* CoMgF4 [Cmmm, no. 65]: PBE+U hole mass (harmonic mean over directions) 5.284 m_e, largest spin moment on one atom 2.817 μB
* B6PN5 [P31m, no. 157]: GGA-PBE hole mass (harmonic mean over directions) 0.659 m_e, energy of mixing from BN and BP in the P63mc structure 309.4 meV/atom